| Crystal | Symmetry | Method | Lowest optical phonon at the zone centre (negative if imaginary) [cm⁻¹] |
|---|---|---|---|
| Ba2GaSbO6 | P4/mmm, No. 123 | SevenNet-l3i5 (machine-learned potential) | 40.93 |
| hexagonal diamond Sn | P63/mmc | r2SCAN | 30.82 |